Calculated properties

r²SCAN run on antiperovskite Sc3InC (Pm-3m), (310) surface finished: γ_surf = 1.93 J m⁻²
r²SCAN run on Ca3SnSe4 (P4/mmm), (001) surface finished: γ_surf = 0.32 J m⁻²
r²SCAN run on CaNiIn₃ (Pnma), (103) facet, spin polarization neglected finished: γ_surf = 0.92 J m⁻²
r²SCAN+rVV10 run on MgSc4S7 (Cm), (001) surface (remark: may be polar) finished: γ_surf = 0.82 J m⁻²
r²SCAN run on Ti₅Sn₂C₃ (R3̄m), (011̄8) facet finished: γ_surf = 1.86 J m⁻²
r²SCAN run on Cs2In7Sb (P-4m2), (102) surface finished: γ_surf = 0.39 J m⁻²
r²SCAN run on CsSmMnSe₃ (Cmcm), (010) facet finished: γ_surf = 0.27 J m⁻²
r²SCAN run on CdSnAsP (I212121), (013) surface finished: γ_surf = 0.64 J m⁻²
r²SCAN+U run on SrNi2(AsO4)2 (R-3), (0001) surface finished: γ_surf = 0.50 J m⁻²
GGA-PBEsol run on NbVInC (P3̄m1), (101̄0) facet finished: γ_surf = 1.93 J m⁻²
r²SCAN+rVV10 run on Ca₃AsP₂ (P6̄2m), (101̄1) facet finished: γ_surf = 1.00 J m⁻²
r²SCAN+rVV10 run on hexagonal tantalum disilicide, (101̄1) facet finished: γ_surf = 2.26 J m⁻²